r2SCAN meta-GGA predicts that an O atom (bonded to 2 In, 1 Ga and 1 Zn; to 2 In and 1 Ga without the defect; 3.73 Å from the defect) at an O vacancy with one H 4.0 Å away (charge +1; as H on metal; the missing O was bonded to 1 In and 2 Zn; the metals nearest to the vacant site are Zn at 1.8 Å, In at 2.2 Å, Zn at 2.3 Å, In at 2.8 Å and Ga at 3.1 Å) in InGaZnO$_4$ quenched into the amorphous state at 270 K ps⁻¹ (remark: such values missed their lab check; a learned potential made the glass; includes a lasting rearrangement of the glass) has a quadrupole coupling C_Q of ¹⁷O of 5.16 MHz and a field-gradient asymmetry η of 0.44.
r2SCAN meta-GGA gives an O atom (bonded to 3 Ga at 1.86 to 1.89 Å) in amorphous gallium zinc oxide with an atomic Ga:Zn ratio of 2:1 (quenched structure 5, no defects) (remark: such values missed their lab check; a learned potential made the glass) a quadrupole coupling C_Q of ¹⁷O of 5.51 MHz and a field-gradient asymmetry η of 0.21.
LAK on r2SCAN geometries gives an O atom (bonded to 2 In and 1 Zn; 3.22 Å from the defect) at an O vacancy (charge +2; the missing O was bonded to 2 Ga and 2 Zn; nearest metals Ga at 2.1 Å, Zn at 2.2 Å, Zn at 2.5 Å, Ga at 2.6 Å and Ga at 3.4 Å) in amorphous In-Ga-Zn oxide (In:Ga:Zn = 1:2:1) (remark: such values missed their lab check; a learned potential made the glass) a quadrupole coupling C_Q of ¹⁷O of 4.74 MHz.
LAK on r2SCAN geometries gives an O atom (bonded to 3 In and 1 Ga; 3.56 Å from the defect) at interstitial H (charge -1; as H on metal; nearest metals Ga at 1.7 Å, In at 2.1 Å, Ga at 2.5 Å, Ga at 3.1 Å and Ga at 3.4 Å) in amorphous indium gallium oxide with an atomic In:Ga ratio of 1:2 (remark: such values missed their lab check; a learned potential made the glass; usually not the lowest form at this charge) a quadrupole coupling C_Q of ¹⁷O of -2.24 MHz.